Simulation summary

Within r²SCAN, TaCo₂B₂ (tantalum cobalt boride) (Cmc2₁, No. 36) is found to have a states at the Fermi level per eV per atom of its element (Ta 5d) of 0.77, a states at the Fermi level per eV per atom of its element (Co 3d) of 1.01 and a states at the Fermi level per eV per atom of its element (B 2p) of 0.22.
AgTe₂F₁₁ (Ima2, No. 46) was studied in r²SCAN, where its mean electron effective mass equals 5.90 electron masses.
LaRh₂Pt intermetallic (R3̄m, No. 166) was studied in r²SCAN, where its absorption of a small sphere in water (400 to 700 nm) equals 13 μm²/μm³ and its absorption of a small sphere in water (700 to 1350 nm) equals 3.4 μm²/μm³.
SrCaAuN (Cmcm) was studied in HSE06, where its computed band gap equals 0.00 eV.
K₂Fe₂Cl₇ (potassium iron chloride) (C2/m, No. 12) was studied in HSE06, where its computed least direct gap equals 1.29 eV.
MnPdPtIn intermetallic (I4̄m2, No. 119) was studied in r²SCAN, where its quadrupole coupling size (Pd) equals 33.7 MHz, its highest NQR line (Pd) equals 9.94 MHz, its field gradient Vzz (In) equals 0.47 ×10²¹ V/m², its field gradient's asymmetry (In) equals 0.00, its quadrupole coupling size (In) equals 8.83 MHz and its highest NQR line (In) equals 1.47 MHz.
Within r²SCAN, NiPt₃Zn intermetallic (C2/m, No. 12) is found to have a nearest neighbours (Pt–Zn) of 2.63 Å and a nearest neighbours (Ni–Pt) of 2.64 Å.
CaTiVIr2 (I-4m2) was studied in r²SCAN, where its colour CIELAB (L*) equals 73, its colour CIELAB (a*) equals -2, its colour CIELAB (b*) equals 6 and its colour CIELAB (C*) equals 6.
Within r²SCAN+U, Ca2CoTaO6 (P21/m) is found to have a bulk modulus of 172 GPa.
Ba4AuIn3 (P4/mmm) was studied in r²SCAN, where its electrons per atom (filled shells, In 5p) equals 2.6 and its band centre from the Fermi level (filled shells, In 5p) equals -1.04 eV.
NbZn₄ intermetallic (Imma, No. 74) was studied in r²SCAN, where its absorption of a small sphere in water (400 to 700 nm) equals 15 μm²/μm³ and its absorption of a small sphere in water (700 to 1350 nm) equals 5.3 μm²/μm³.
Within r²SCAN, Y₇Ru₂Te₂ (yttrium ruthenium telluride) (Imm2, No. 44) is found to have a mean Bader charge (Y) of 1.33 e, a mean Bader charge (Ru) of -3.04 e and a mean Bader charge (Te) of -1.63 e.
Within r²SCAN+U, NaCoRhF6 (P312) is found to have a hole mass (in the ab plane) of 14 m_e and a hole mass (along c) of 23 m_e.
CaCo₂Si₃ (calcium cobalt silicide) (Cmcm, No. 63) was studied in r²SCAN, where its formation energy equals -0.51 eV per atom.
Within r²SCAN+rVV10, C₁₆H₁₀F₂N₂ (P2₁/c, No. 14) is found to have a mean Bader charge (C) of 0.20 e, a mean Bader charge (H) of 0.08 e, a mean Bader charge (N) of -1.27 e and a mean Bader charge (F) of -0.70 e.
Within r²SCAN, CdCrPuO₆ (cadmium chromium plutonium oxide) (P3̄1c, No. 163) is found to have an electron mass (in the ab plane) of 9.5 m_e and an electron mass (along c) of 9.6 m_e.
Sc₂Pt₉Zn intermetallic (P4/mmm, No. 123) was studied in r²SCAN, where its shear modulus equals 90.4 GPa, its Young's modulus equals 239 GPa, its Poisson ratio equals 0.32, its density equals 17.1 g/cm³, its hydrostatic bulk modulus equals 223 GPa and its universal anisotropy index equals 0.32.
Within r²SCAN, RbPbNbO4 (P21/m) is found to have a mean Bader basin volume (Rb) of 27.4 Å³, a mean Bader basin volume (Pb) of 30.2 Å³, a mean Bader basin volume (Nb) of 11.8 Å³ and a mean Bader basin volume (O) of 19.4 Å³.
Hf₃Zr₃RhBi₂ intermetallic (P6̄2m, No. 189) was studied in r²SCAN, where its plasma frequency equals 3.30 eV, its rms Fermi velocity equals 3.94 ×10⁵ m/s, its resistivity times mean free path equals 18.4 ×10⁻¹⁶ Ω m², its lowest plasma frequency equals 1.77 eV, its highest plasma frequency equals 5.13 eV and its resistivity times mean free path along best axis equals 7.89 ×10⁻¹⁶ Ω m².
Within r²SCAN shifted to the HSE06 gap, ErAcNpO6 (P-31c) (remark: 4f levels left out) is found to have an onset of direct absorption at 1 per μm of 3.98 eV, a computed onset above band gap of 0.04 eV, an onset of direct absorption at 10 per μm of 4.92 eV, a direct absorption at 589 nm of 0.00 per μm and an efficiency of an ideal solar cell 0.5 μm thick by direct absorption of 0.0 %.
Ba₅Sn₂ intermetallic (Ibam, No. 72) was studied in r²SCAN, where its field gradient Vzz (Sn) equals -2.94 ×10²¹ V/m² and its field gradient's asymmetry (Sn) equals 0.02.
Y4Au3Ge (Pmm2) was studied in r²SCAN, where its interband ε2 (3 eV) equals 6.8 and its interband ε2 (5 eV) equals 8.4.
Within r²SCAN, RbInH4 (I41/a) is found to have an electron mass (in the ab plane) of 0.46 m_e and an electron mass (along c) of 0.59 m_e.
C₁₀H₈N₂O (P1̄, No. 2) was studied in r²SCAN+rVV10, where its field gradient Vzz (O) equals 14.4 ×10²¹ V/m², its field gradient's asymmetry (O) equals 0.09, its quadrupole coupling size (O) equals 8.90 MHz and its highest NQR line (O) equals 2.67 MHz.